Computed values

1. NaLiMnO3 (C2/m): r2SCAN+U shifted to the HSE06 gap onset of direct absorption at 1 per μm 3.81 eV, calculated onset above band gap 0.11 eV, onset of direct absorption at 10 per μm 4.04 eV, direct absorption at 589 nm 0.00 per μm, efficiency of an ideal solar cell 0.5 μm thick by direct absorption 0.2 %
2. Ti3Ru2Rh (P4/mmm, tetragonal), 99Ru Mössbauer parameters: r2SCAN meta-GGA isomer shift against Ru metal (Ru) 0.02 mm/s, quadrupole coupling (Ru) 0.02 mm/s, field gradient Vzz (Ru) 0.22 ×10²¹ V/m², field gradient's asymmetry (Ru) 0.00